DFT results

β-Si3N4(0001) (6.0 NH2/nm², 6.0 NH/nm²), Si atom (in Cl2Si; bonded to 2 Cl, and to N and Si of the surface) of reacted SiCl2 (turned into Cl2H2NSi (with NH2 from the slab, on Si)), coverage 0.67 per nm²; r²SCAN on r²SCAN+rVV10 geometries (remark: other products may be lower); Bader charge on Si in the ground state 1.80 e; q_Bader(Si) with the core hole (hole charge included) 1.47 e; adsorbate's uptake of Bader electrons in response to core ionisation (overstates the charge transfer) 0.69
AlHI(ads) → AlI(ads) + H(ads) on Al-terminated γ-TiAl(110); r²SCAN+rVV10//rev-vdW-DF2 (remark: the same calculation in rev-vdW-DF2 missed its lab check; no saddle, as the path falls straight to the products; the slab's lower magnetic state isn't used); activation energy along the proposed path, from the adsorbed reactant 0.10 eV
amorphous SiO2 surface with an OH density of 4.1 nm⁻², reaction O-H* + Mo(PhEt)2 → O-Mo(PhEt)(PhEt·H)* (Mo(PhEt)2 = bis(ethylbenzene)molybdenum) at a full inhibitor layer of butylphosphonic acid (bound by BuPO3H2 + OH* → PC4H10O3* + H2O; 3.4 per nm²), less one molecule per cell,, 1.45 nm² cell, gas at 10 Pa; transition-state theory on r²SCAN+rVV10 (remark: not checked against measurements; a spectator ligand has slipped on or left its metal; an unconfirmed saddle; one patch of a glass that a learned potential made; the slab has a lower form; with estimated vibrations); Arrhenius activation energy of the surface reaction starting from the adsorbed state at 250 °C 2.97 eV; log10 of the prefactor of the reaction from the adsorbed state in s⁻¹ at 250 °C 12.7; log10 of the forward rate constant from the adsorbed state (s⁻¹) at 250 °C -15.8; lg(k_rev/s⁻¹), T = 250 °C -5.1; log10 of the reactive sticking coefficient at 250 °C -26.9
wurtzite AlN (P63mc), Be on Al's site, charge -1, no free-carrier scattering, 1e20 defects/cm³, 300 K, relaxation-time approximation; HSE06 (partly with r²SCAN force constants) + T-matrix and Boltzmann transport (remark: the same calculation in r2SCAN missed its lab check on dopants that give free carriers; the defect's scattering is probably a little low); frequency below which phonons contribute 50% of κL 4.3 THz; phonon mean free path Λ corresponding to a normalized cumulative thermal conductivity of 50% 410 nm
Cu2Sc (I4/mmm), r2SCAN structure; r²SCAN + Boltzmann transport with a constant mean free path (remark: not checked against measurements); transverse ordinary magnetoresistance Δρ/ρ0 (three-axis mean, B × mean free path = 100 T·nm) 0.49 %; transverse ordinary magnetoresistance Δρ/ρ0 (three-axis mean, B × mean free path = 1000 T·nm) 19 %; orbital Δρ∥/ρ0 averaged over three axes at Bℓ = 100 T·nm 0.23 %; orbital Δρ∥/ρ0 averaged over three axes at Bℓ = 1000 T·nm 11 %
gaseous MoO2Cl(NEt2)⁺, doublet, cation of: chloro(diethylamido)dioxomolybdenum; ωB97X-D3(BJ) (remark: the ion is at best metastable); highest Hirshfeld spin population among the oxygen atoms 0.06; Hirshfeld ρs(Cl) 0.01; sum of Hirshfeld atomic spin populations over the diethylamido ligand 0.93
Mo(111) surface reaction H* + AlI* → HI* + Al*; rev-vdW-DF2 (remark: this method puts whole depositions too far uphill); reaction energy E_rxn, non-interacting separate adsorbates 1.73 eV
the gas-phase reaction Mo(NtBu)2(StBu)2 + H2 → Mo(NtBu)2H(StBu) + tBuSH; PBE0-D3(BJ) (remark: not checked against measurements); ΔH‡ (298 K), one step, relative to separated reactants 118.0 kJ/mol; entropy of activation at 298 K and 1 bar (elementary step, from separated reactants) -116 J/(mol K)
vacancy–substitutional complex V_S–Ta_Mo in a freestanding 2H-MoS2 sheet; r²SCAN+rVV10 (remark: a lower bound, as the guest's own compounds aren't counted; not checked against measurements); ΔEf, neutral charge state, Mo-rich, Ta supplied by bcc Ta 1.09 eV; ΔEf, neutral charge state, S-rich, Ta supplied by bcc Ta -0.29 eV
Al2Cu (I4/mcm), Ru(Al), rich limits set by the pure elements or spontaneous vacancies, ignoring other compounds; optB86b-vdW on r²SCAN geometries (remark: not checked against measurements); heat of solution of bulk ruthenium at the Cu-rich limit 0.03 eV; heat of solution of bulk ruthenium at the Al-rich limit 0.27 eV
*CH2CCH + *O → *CHCCH + *OH on W(110); RPBE//rev-vdW-DF2; Ea relative to separately adsorbed reactants 1.86 eV
*Ru(C2H5)F4 + *H → *RuF4 + *C2H6 on Ru(0001); optB88-vdW//rev-vdW-DF2 (remark: this method puts whole depositions too far uphill); reaction energy E_rxn, non-interacting separate adsorbates 0.00 eV
otherwise clean Si(001)-2×1, reaction SbH* → Sb* + H* (decomposition of an adsorbed fragment; the group's H moves to a surface Si atom that is two bonds from its site) bridging the two atoms of one dimer (Si and Si), 2.36 nm² cell; r²SCAN+rVV10 (remark: not checked against measurements); reaction energy ΔE -0.47 eV
freestanding (100)-oriented cubic fluorite CeO2 (Fm-3m) film 8 cation layers thick, bare; r²SCAN+rVV10 (remark: not checked against measurements); mean d(M–O_2c) at the surface 2.17 Å; average Bader charge of 2-fold coordinated surface O -1.12 e; mean d(M–O_4c) at the surface 2.37 Å; average Bader charge of 4-fold coordinated surface O -1.22 e
a-In-Zn-O (cation ratio In:Zn = 1:2), O atom (bonded to 1 In and 3 Zn; 2.60 Å from the defect) at interstitial H (charge -1; as H on metal; nearest metals Zn at 1.7 Å, Zn at 1.8 Å, In at 2.1 Å, Zn at 3.1 Å and Zn at 3.7 Å); LAK on r²SCAN geometries (remark: such values missed their lab check; a learned potential made the glass; usually not the lowest form at this charge); nuclear quadrupole coupling constant C_Q of ¹⁷O -2.72 MHz
isolated Ne⁰–As⁰ atom pair, lowest electronic state found; scalar-relativistic r²SCAN; highest occupied molecular orbital energy at a separation of 0.15 Å -3.86 eV; highest occupied molecular orbital energy at a separation of 0.2 Å -3.72 eV; highest occupied molecular orbital energy at a separation of 0.25 Å -2.56 eV; highest occupied molecular orbital energy at a separation of 0.3 Å -2.81 eV; highest occupied molecular orbital energy at a separation of 0.35 Å -3.44 eV; highest occupied molecular orbital energy at a separation of 0.4 Å -4.50 eV
bare TiN(100), SiH3(NSi2H6) adsorbed, 1.16 nm² cell, gas at 10 Pa; transition-state theory on optB88-vdW//r²SCAN+rVV10 (remark: not checked against measurements); log10 of the equilibrium fractional coverage by the intact molecule at 250 °C, ignoring reactions -1.6
non-crystalline In–Ga–Zn oxide with [In]:[Ga]:[Zn] = 1:4:1, O vacancy (charge +1; the missing O was bonded to 1 In and 2 Ga; nearest metals Ga at 1.8 Å, Ga at 1.9 Å, In at 2.2 Å, Ga at 3.0 Å and Ga at 3.2 Å); HSE06 (remark: not checked against measurements; a learned potential made the glass); ΔE vs. the mean of the q+1 and q−1 charge states (state q never stable if ΔE > 0) 0.93 eV
amorphous Al2O3 with 7.2 OH per nm², O atom (bonded to H and C, and to Al of the surface) of intact adsorbed tBuOH, coverage 0.90 per nm²; r²SCAN on r²SCAN+rVV10 geometries (remark: one small patch, and a learned potential made the glass; the surface is metastable, as it has a lower form); Bader charge on O in the ground state -1.28 e; q_Bader(O) with the core hole (hole charge included) -0.80 e; adsorbate's uptake of Bader electrons in response to core ionisation (overstates the charge transfer) 0.11
Rh (Fm-3m), cleavage on the (111) plane, cut between atomic planes 2.19 Å apart; r2SCAN; rigid decohesion energy at an opening of 1.4 Å 3.543 J m-2; rigid decohesion energy at an opening of 1.9 Å 4.088 J m-2; rigid decohesion energy at an opening of 2.6 Å 4.416 J m-2; rigid decohesion energy at an opening of 3.6 Å 4.555 J m-2; ideal work of separation (rigid, fully separated) 4.589 J m-2
monolayer In2S3 in the α-In2Se3 structure, uniform polarization reversal at fixed lattice; PBEsol in Quantum ESPRESSO on VASP's geometries (remark: not checked against measurements); switching barrier 29.74 meV per 5-atom cell
H3O⁺-assisted hydrolysis of Si(OH)3–OSi(OH)3 (a cluster mimicking SiO2) at the Si–O bond in water, 4 further explicit waters, etchant at 1 mol/L, associative path; ωB97M-V/C-PCM//B3LYP-D4 (remark: this method missed its lab check; probably too high, as the hydronium must stay beside the bond); Gibbs free energy of activation ΔG‡ at 25 °C for the greatest climb from the reactants or any previously reached minimum 81.6 kJ/mol; log10 of the pseudo-first-order Eyring rate constant per bond in s⁻¹ at 25 °C and 1 mol/L etchant -1.5
the reaction Al(Me-amd)I2* → Al(Me-amd)I* + I* on Al/Sc-terminated Al3Sc(111), Me-amd: N,N'-dimethylacetamidinate; harmonic transition-state theory on rev-vdW-DF2 (remark: this method missed its lab check on barriers; an adsorbate has partly split); log10 of the forward rate constant in s⁻¹ at 200 °C 11.3; log10 of the forward rate constant in s⁻¹ at 300 °C 11.5; log10 of the forward rate constant in s⁻¹ at 400 °C 11.6
rhombohedral Sb2Te3 (R-3m), S(Te), on the 6c site with 3 Sb neighbours at a mean 3.00 Å, in the growth that favours it most, with chemical potentials relative to the elements of -0.53 eV for S and -0.22 eV for Te; r²SCAN+rVV10 with HSE06 band edges (remark: an unsure finite-size correction; not checked against measurements); formation energy at the VBM for charge state 0 0.36 eV; ΔHf (EF = E_VBM + Eg/2) 0.36 eV
gaseous Ag(guan), guan: N,N'-diisopropyl-2-dimethylamidoguanidinato; PBE0-D3(BJ); molecular dipole moment 0.35 D; HOMO eigenvalue -5.44 eV; computed frontier orbital energy gap 3.53 eV; zero point energy 756.7 kJ/mol; standard-state entropy at 298 K 553 J/(mol K); harmonic wavenumber of the strongest infrared band 1514 cm-1
baddeleyite-type HfO2, Te(O), on the O site with 4 Hf neighbours at a mean 2.20 Å, net spin 0 μB at charge +6 and 1 μB at charge +5; HSE06 (remark: it has rearranged away from the named sites; one charge is never the lowest (negative U); an unsure charge correction; one vibration describes it poorly; the host also self-traps holes; such barriers missed their lab check, and real ones can be far lower); Eb,p (classical, CC diagram, q = +5 before capture) 0.12 eV; Marcus barrier for hole capture in charge state +5 0.08 eV
the aqueous cleavage of the Si-O bond of SiF3-OGe(OH)3 (a cluster model of SiGe's oxide) by water, 3 further explicit waters, in pure water, associative path; r²SCAN-D4/SMD//B3LYP-D4 (remark: this method missed its lab check); G_rel of the reactant complex (RC) at 25 °C, with the infinitely separated reactants set to zero 2.5 kJ/mol; Gibbs free energy of the first transition state (Si-O bond formation) relative to the separated reactants at 25 °C 16.3 kJ/mol; relative Gibbs energy of intermediate 1 (adduct, 25 °C, separated reactants = 0) 4.3 kJ/mol; Gibbs free energy of the second transition state (H transfer) relative to the separated reactants at 25 °C 5.3 kJ/mol; G_rel of intermediate 2 (adduct, 25 °C, reference: reactants at infinite separation) -6.6 kJ/mol; free energy of the H-transfer transition state TS3 relative to the isolated reactants at 25 °C 6.9 kJ/mol
non-crystalline In–Ga–Zn oxide with [In]:[Ga]:[Zn] = 5:1:3, Zn atom (bonded to 5 O; to 4 O without the defect; 2.41 Å from the defect) at interstitial H (charge -1; as a hydroxyl; nearest metals Zn at 2.4 Å, In at 2.6 Å, In at 2.7 Å, In at 2.7 Å and In at 2.8 Å); r2SCAN (remark: not checked against measurements; a learned potential made the glass; it may ionize in a larger cell; metals trap two of the electrons, and in HSE06 such forms are almost never as stable as charge +1; without the cell's charged background, about 0.2 eV higher per unit of positive charge; with the core hole its sign may differ); ΔEB(Zn 1s, initial state) with respect to the pristine-film Zn average -0.06 eV; initial-state contribution to the Zn 1s binding energy shift, referenced to the same atom with no defect present -0.47 eV
gaseous SeBr4⁺, doublet, rearranged, cation of: selenium tetrabromide; ωB97X-D3(BJ); net atomic charge of selenium in the Hirshfeld scheme 0.42 e; min. signed Hirshfeld charge on one Br atom 0.10 e; maximum Br partial atomic charge (Hirshfeld) 0.19 e; Hirshfeld ρs(Se) 0.59; lowest Hirshfeld spin population on a single Br atom 0.03; highest Hirshfeld spin population among the bromine atoms 0.15
two H sitting in one O vacancy of amorphous Ga-Zn oxide having Ga:Zn = 2:1, mean over sites; HISS + transition-state theory with r²SCAN prefactors (remark: a learned potential made the glass; not checked against measurements); log10 of the lowest-barrier hop rate per second, two H on metals → one H on metal + hydroxyl, charge 0, 100 °C -12.1; log10 of the lowest-barrier hop rate per second, two H on metals → one H on metal + hydroxyl, charge 0, 250 °C -4.8; log10 of the lowest-barrier hop rate per second, two H on metals → one H on metal + hydroxyl, charge 0, 400 °C -0.7
1T-HfS2 (P-3m1), Na(i); r²SCAN+rVV10 with HSE06 band edges + a hydrogenic model with r²SCAN's band mass (remark: a lower state may be missing); (0/+) CTL above the VBM 1.83 eV; (0/+) CTL below the CBM 0.02 eV
non-crystalline In–Ga–Zn oxide with [In]:[Ga]:[Zn] = 2:1:1, O atom (bonded to 1 In, 1 Ga and 1 Zn; 2.86 Å from the defect) at an O vacancy (charge 0; the missing O was bonded to 4 In; nearest metals In at 1.7 Å, In at 1.9 Å, In at 2.4 Å, In at 2.7 Å and In at 3.6 Å); LAK on r²SCAN geometries (remark: such values missed their lab check; a learned potential made the glass); nuclear quadrupole coupling constant C_Q of ¹⁷O 2.49 MHz